crystal; symmetry; case; observed; functional; remark; result
monoclinic Ga3Sr2; #15; aluminum dopant on a gallium site (Al_Ga) (site 3 of 3), substituted fraction x = 1/18; -; HSE12s; -; mean density of states in a window of roughly ±0.4 eV centred on EF 0.489 states/eV per atom
hexagonal CuAgSr2As2; #187; neutral missing arsenic atom (V_As) (next to 3 Cu), 24-atom supercell; -; DFT-r2SCAN; -; "average outward relaxation of the first-neighbor shell around the defect 0.205 angstrom; largest displacement of a host atom 0.205 angstrom"
trigonal IrNaRb2Br6; #164; -; -; r2SCAN+SOC; -; volume per atom 33.5 Å³ per atom
trigonal ordered MoS1.75Te0.25; #156; rhenium dopant on a molybdenum site (Re_Mo) (site 4 of 4), substituted fraction x = 1/12; -; rVV10; -; substitution energy E_sub 1.25 eV
tetragonal AuAg7Ti4; #107; -; -; OFR2; doubtful: it includes the strain energy of another functional's geometry; enthalpy of formation -0.05 eV atom⁻¹
In5GaP3As3; Pm; Cd substituting for In (site 2 of 5), 1 in 10; -; DFT-PBEsol; doubtful; "net spin magnetic moment per cell 0.326 Bohr magnetons; maximum local spin moment 0.048 Bohr magnetons"
KNaC2; Pnma; (010) surface, 13.6 Å film; -; DFT-HSE06; -; IP 5.42 eV
rutile vanadium dioxide; #136; yttrium dopant on a vanadium site (Y_V), substituted fraction x = 1/8; -; r2SCAN-L; -; "mean density of states in a window of roughly ±0.4 eV centred on EF 0.402 states/eV per atom; spin polarisation of the electronic states near the Fermi level 95.06 %; net spin magnetic moment per cell 6 Bohr magnetons; maximum local spin moment 1.046 Bohr magnetons"
CrB-type AlHf (110); -; t_film = 6.2 Å; -; DFT-PBEsol; -; mean density of states in a window of roughly ±0.2 eV centred on EF 1.315 states/eV per atom
Ti3Nb3Rh4Cu4Al2; Fmm2; -; -; PET-OMAD-S (machine-learned potential); -; volume per atom 14.5 Å³ per atom
hexagonal Lu5Si3; #193; -; a = 8.241 Å (Mn5Si3 type); DFT-r2SCAN; -; "unit-cell edge length a 8.187 angstrom; c lattice constant 6.130 angstrom"
monoclinic ordered In0.5Ga0.5S (100); #11; t_film = 12.7 Å; -; HISS; -; computed bandgap energy 1.77 eV
monoclinic Ga5InMg6 (010); #12; t_film = 6.4 Å; -; DFT (LDA); -; mean density of states in a window of roughly ±0.2 eV centred on EF 0.497 states/eV per atom
TiTa2VC3; R3m; -; -; r2SCAN+rVV10; doubtful: the average over energy may be far from the value at the Fermi level itself, and can even change the other way; mean density of states in a window of roughly ±0.4 eV centred on EF 0.522 states/eV per atom
FeCo4Ni8; C2/m; -; -; PBEsol+SOC; -; magnetic moment per atom 1.09 Bohr magnetons per atom
tetragonal Sn4PdPt; #123; gold dopant on a platinum site (Au_Pt), substituted fraction x = 1/4; -; DFT-r2SCAN; -; "unit-cell edge length a 4.606 angstrom; c lattice constant 6.515 angstrom; mean dopant-site bond length (CN = 8) 2.873 angstrom; atomic volume change ΔΩ/Ω0 1.400 %"